rMS-RPBEl gives WC-type NNb an electronic density of states near the Fermi level (within about 0.4 eV) of 0.144 states/eV per atom. WC predicts that ordered PbGe₀.₅Si₄.₅ in #156 (remark: doubtful: it includes the strain energy of another functional's geometry) has a formation energy from the elements of 0.23 eV/atom. DFT-PBEsol gives Al₈Cu₂RhTi in #89 an electron-phonon resistivity at 300 K of 81.1 μΩ-cm. G0W0+BSE gives GeMgS₄Zn in #82 an index of refraction n at a wavelength of 589 nm accounting for electron-hole attraction of 2.354. SevenNet-0 (machine-learned potential) gives NbRu4Al3 in Pmmm (remark: without LO-TO splitting) a highest phonon wavenumber at q = 0 (without LO–TO splitting) of 343 cm^-1. DFT-r2SCAN predicts that Br₄CaTl₂ in #12 has a theoretical energy band gap of 3.67 eV. r2SCAN+rVV10 gives GePdSe₄ in #10 an electronic density of states near the Fermi level (within about 0.2 eV) of 0.126 states/eV per atom. DFT-r2SCAN predicts that LaCoNiP2 in I-4m2 (-1% biaxial strain in the (001) plane) has a V/N of 16.0 Å^3/atom. DFT-r2SCAN gives F₆KRhSr in #149 a V/N of 16.6 Å^3/atom. DFT (LDA) predicts that GaMg₂Si in #38 (-0.75% uniaxial strain along [100]) has a V/N of 18.4 Å^3/atom. DFT-PBEsol gives Na₂PSe₄Tl in #121 a V/N of 27.3 Å^3/atom. DFT-PBEsol predicts that Ag₂BaGeSi in #42 has a V/N of 21.5 Å^3/atom. DFT-r2SCAN predicts that In4Al2NSbAs4 in Pm (+1.5% uniaxial strain along [100], other dimensions held) has a lowest zone-center optical phonon frequency (negative if imaginary) of 37.76 cm^-1. HSEsol gives double perovskite AlNbO₆Sr₂ a theoretical smallest valence-to-conduction band gap at the same k-point of 4.535 eV. CHGNet 0.3.0 (machine-learned potential) gives Ba₂CoO₃ in #71 a V/N of 18.0 Å^3/atom. DFT-PBEsol predicts that CsMg₄Sb₃ in #123 has an elastic stiffness c13 of 10.90 GPa, an elastic stiffness c33 of 31.63 GPa, an elastic stiffness c44 of 11.35 GPa, a VRH Poisson's ratio of 0.227, a vL (polycrystal) of 3.321 km s⁻¹ and a S-wave velocity of the polycrystalline material of 1.974 km s⁻¹.